Calculated properties

According to RPBE ΔSCF on r2SCAN+rVV10 geometries, a surface Ru atom (bonded to 6 Al and 4 Ru, and to C and W of the adsorbate; 0.1 Å above the adsorbate-free surface's top heavy atom; one of 2 alike) beside reacted W(CO)6 (split into C4O4W (on Al and Ru) and 2 × CO (on Ru)) on clean RuAl(110) (surface coverage 1.00 nm⁻²) (remark: its lab check passed, but had no case like this; other products may be lower) has a core-level Ru 3d5/2 binding-energy shift (relative to the substrate's own line) of 0.47 eV. According to RPBE ΔSCF on r2SCAN+rVV10 geometries, a Ru atom (in O2Ru; bonded to 2 O, and to 4 Mo of the surface) of reacted RuO4 (split into ORu (on Mo) and 3 × O (on Mo)) on clean Mo(110) surface (surface coverage 0.89 nm⁻²) (remark: not checked against measurements; other products may be lower; less sure for a transition metal in a compound) has a core-level Ru 3d5/2 binding-energy shift (relative to Ru bonded to 4 O in gaseous RuO4, after adding the adsorbate-free surface's work function) of -11.19 eV.